- Y$_{2}$CoAl$_{4}$Ge$_{2}$ in #139: DFT-r2SCAN ρλ figure of merit along the worst transport axis 121 ×10⁻¹⁶ Ω m²
- CsLiCrO4 in P21/c: DFT-r2SCAN incompressibility 30 GPa
- Sc$_{6}$MnSb$_{2}$ in #189: DFT-r2SCAN number of 5p electrons per antimony atom in filled states 4.1, centroid of the occupied Sb 5p PDOS (E$_{F}$ = 0) -3.45 eV
- KCeCr2O8 in P-3m1: r2SCAN+U m(Ce) 0.94 μ_B
- ZrTi$_{2}$Ga$_{4}$ in #139: DFT-r2SCAN average Bader charge of Zr 1.40 e, average Bader charge of Ti 1.05 e, average Bader charge of Ga -0.87 e
- Mg$_{2}$Ni$_{12}$Si$_{7}$ in #174: DFT-r2SCAN average Bader charge of Mg 1.67 e, average Bader charge of Ni -0.42 e, average Bader charge of Si 0.24 e
- HfCoRuIn in #216: DFT-r2SCAN solar energy absorption of an opaque layer 47 %, T$_{lum}$ (film thickness 10 nm) 27 %, average interband ε₂ between 800 and 2500 nm 37
- YMg$_{5}$Ir in #63: DFT-r2SCAN unscreened free-carrier plasma energy ħω_p 3.94 eV, minimum unscreened plasma energy over polarizations 3.11 eV, energy of the lowest plasmon mode 12.24 eV, −ε$_{1}$/ε$_{2}$ at 633 nm 0.70, solar energy absorption of an opaque layer 30 %, T$_{lum}$ (film thickness 10 nm) 28 %
- SrZnIn in #12: DFT-r2SCAN magnitude of C$_{Q}$(Zn) 10.2 MHz, position of the highest-frequency peak in the zinc NQR spectrum 3.03 MHz, electric field gradient V$_{zz}$ at In 9.26 ×10²¹ V/m², (V$_{xx}$ − V$_{yy}$)/V$_{zz}$ at the In site 0.04, magnitude of C$_{Q}$(In) 173 MHz, position of the highest-frequency peak in the indium NQR spectrum 28.8 MHz
- C$_{4}$H$_{7}$NO$_{4}$ in #15: r2SCAN+rVV10 shifted to the HSE06 gap refractive index along the b axis at 589 nm 1.57, n(589 nm) at 4° from the a axis 1.64, refractive index at 589 nm for light polarized nearly perpendicular to the ab plane 1.67
- Sc$_{4}$CuAu$_{2}$Ga in #166: DFT-r2SCAN interband ε$_{2}$ at 0.5 eV 48, interband ε$_{2}$ at 0.75 eV 13, interband ε$_{2}$ at 1 eV 8.1, interband ε$_{2}$ at 1.25 eV 9.2, interband ε$_{2}$ at 1.5 eV 8.6, interband ε$_{2}$ at 2 eV 9.9
- ScMgBi2 in R3m: r2SCAN+rVV10 density of states at the Fermi level 0.49 per eV per atom